We ran r2SCAN+rVV10 on the (101) surface of CuPN2 [I-42d] (remark: may be polar) and found that its surface energy is 2.04 J/m2. We ran DFT (r2SCAN) on the NiHf₂ (110) surface [I4/mcm] (no spin) and found that its surface energy is 2.21 J/m2. When the Cd₂Si₂Sb₃P (311̄) surface [C2] is calculated with DFT (r2SCAN) (remark: may be polar), the surface energy is 0.59 J/m2. We ran r2SCAN+rVV10 on the Cu₆I₅Br (112̄0) surface [P3m1] and found that its surface energy is 0.28 J/m2. When the K₃OBr (100) surface [Pm3̄m] is calculated with DFT (r2SCAN), the surface energy is 0.25 J/m2. We ran r2SCAN+rVV10 on the (100) surface of SiI2Br [C2/m] and found that its surface energy is 0.11 J/m2. When the RuLiRb₂H₆ (213̄0) surface [P3̄m1] is calculated with DFT (r2SCAN), the surface energy is 0.31 J/m2. When the BiIn₂Se (112̄0) surface [P3̄m1] is calculated with r2SCAN+rVV10, the surface energy is 0.36 J/m2.